Computed values

Within DD-RSH-CAM, Ba_{Si} in α-Si3N4 in #159 (Wyckoff position 6c, coordinated by 4 N at an average distance of 1.74 Å) (remark: this charge state isn't settled) is found to have a distance from the Ba atom to its nearest neighbour, N (charge -2) of 2.48 Å and a displacement of the Ba atom from the lattice site (charge -2) of 2.31 Å.